Calculated properties

Task: estimate the r²SCAN result for cubic Mn2NbGa (Fm-3m).
Answer: d(log moment)/d(log volume) 1.03 and bulk modulus 114 GPa

Task: estimate the r²SCAN result for hexagonal V5P3N (P6_3/mcm).
Answer: d(log moment)/d(log volume) 10.9 and bulk modulus 198 GPa

Q: What does r²SCAN give for MnCoSi2 (P4/mmm)?
A: The d(log moment)/d(log volume) is 6.19 and the bulk modulus is 251 GPa.

Task: estimate the r²SCAN result for tetragonal Ti4CrFe3 (P4/mmm).
Answer: d(log moment)/d(log volume) 4.97 and bulk modulus 178 GPa

Q: What does r²SCAN give for monoclinic Ti3TaNb (C2/m)?
A: The d(log moment)/d(log volume) is 7.64 and the bulk modulus is 129 GPa.

Q: What does r²SCAN give for rhombohedral LaCr6S8 (R-3)?
A: The d(log moment)/d(log volume) is 0.54 and the bulk modulus is 64.5 GPa.

Q: What does r²SCAN give for cubic ZrMoFe4 (F-43m)?
A: The d(log moment)/d(log volume) is 1.12 and the bulk modulus is 162 GPa.

Task: estimate the r²SCAN result for monoclinic CoMnS4 (P2_1/c).
Answer: d(log moment)/d(log volume) 3.24 and bulk modulus 105 GPa

Q: What does r²SCAN give for rhombohedral Mn4GaGe3 (R3)?
A: The d(log moment)/d(log volume) is 1.11 and the bulk modulus is 77.8 GPa.

Task: estimate the r²SCAN+U result for triclinic Co3Mn3Nb2O16 (P1).
Answer: d(log moment)/d(log volume) 1.43 and bulk modulus 137 GPa

Task: estimate the r²SCAN result for tetragonal Sc5Co4Cu (P4/mmm).
Answer: d(log moment)/d(log volume) 1.96 and bulk modulus 97.8 GPa

Q: What does r²SCAN give for orthorhombic Sc4MnAl3 (Pmmm)?
A: The d(log moment)/d(log volume) is 0.52 and the bulk modulus is 76.6 GPa.

Task: estimate the r²SCAN result for tetragonal NbFe2Pd9 (P4/mmm).
Answer: d(log moment)/d(log volume) 0.21 and bulk modulus 191 GPa

Q: What does r²SCAN+U give for tetragonal BiMnO4 (I4_1md)?
A: The d(log moment)/d(log volume) is 0.18 and the bulk modulus is 143 GPa.

Task: estimate the r²SCAN result for YZr2Ag (P4mm).
Answer: d(log moment)/d(log volume) 1.21 and bulk modulus 79.2 GPa

Task: estimate the r²SCAN result for tetragonal CrRh2Ir5 (I4/mmm).
Answer: d(log moment)/d(log volume) 3.16 and bulk modulus 316 GPa

Q: What does r²SCAN give for Mo2CoNi (Pmm2)?
A: The d(log moment)/d(log volume) is 3.21 and the bulk modulus is 237 GPa.

Task: estimate the r²SCAN result for tetragonal Ni12Zn3Al (P4/mmm).
Answer: d(log moment)/d(log volume) 0.86 and bulk modulus 195 GPa

Task: estimate the r²SCAN result for tetragonal VFe2Al5 (I4/mmm).
Answer: d(log moment)/d(log volume) 1.11 and bulk modulus 133 GPa

Q: What does r²SCAN give for Ti5Co4Pd (P4/mmm)?
A: The d(log moment)/d(log volume) is 2.39 and the bulk modulus is 159 GPa.

Task: estimate the r²SCAN result for GdNi3 (R-3m).
Answer: d(log moment)/d(log volume) 0.43 and bulk modulus 139 GPa

Q: What does r²SCAN give for tetragonal V4Cr5 (I4/mmm)?
A: The d(log moment)/d(log volume) is 4.74 and the bulk modulus is 104 GPa.

Task: estimate the r²SCAN result for orthorhombic AuCrSnSe3 (Cmcm).
Answer: d(log moment)/d(log volume) 0.23 and bulk modulus 45.8 GPa

Task: estimate the r²SCAN+U result for trigonal Ba3Bi2MnO9 (P-3m1).
Answer: d(log moment)/d(log volume) 1.27 and bulk modulus 128 GPa

Task: estimate the r²SCAN result for Y2MnGa6 (Fm-3m).
Answer: d(log moment)/d(log volume) 1.12 and bulk modulus 82.6 GPa

Q: What does r²SCAN+rVV10 give for monoclinic VP5O15 (P2_1/m)?
A: The d(log moment)/d(log volume) is 3.14 and the bulk modulus is 24.9 GPa.

Task: estimate the r²SCAN+rVV10 result for rhombohedral Ba2CoIr (R3m).
Answer: d(log moment)/d(log volume) 0.48 and bulk modulus 20.1 GPa

Task: estimate the r²SCAN result for tetragonal MnPd5Al (P4/mmm).
Answer: d(log moment)/d(log volume) 0.24 and bulk modulus 148 GPa

Q: What does r²SCAN give for monoclinic Ba2Mg3Ag2 (C2/m)?
A: The d(log moment)/d(log volume) is 0.78 and the bulk modulus is 27.9 GPa.

Task: estimate the r²SCAN result for cubic HfCoCuSn (F-43m).
Answer: d(log moment)/d(log volume) 4.44 and bulk modulus 151 GPa

Q: What does r²SCAN give for orthorhombic La4InSn3 (Pmm2)?
A: The d(log moment)/d(log volume) is -0.83 and the bulk modulus is 56.4 GPa.

Task: estimate the r²SCAN result for tetragonal Fe3Pt2 (I4/mmm).
Answer: d(log moment)/d(log volume) 0.37 and bulk modulus 206 GPa